Computed values

Calculations on Ag1 Bi2 F1 O3 (P2_1/m) with r²SCAN+rVV10 shifted to the HSE06 gap yield a refractive index for 589 nm light polarised at an angle of 31° to the a-axis of 2.31, a n(589 nm) at 20° from c of 2.42 and a refractive index along the b axis at 589 nm of 2.48.

Calculations on Mg2Ga2Se4S (P-3m1) with r²SCAN+rVV10 yield an electron effective mass for density of states calculations of 0.18 m₀, a N_C (300 K) of 1.8e+18 cm⁻³, a splitting between the lowest and second-lowest conduction bands of 0.56 eV, a hole eff. mass of 1.7 m₀, a m*_DOS,h of 3.4 m₀ and an effective density of states for holes at T = 300 K of 1.6e+20 cm⁻³.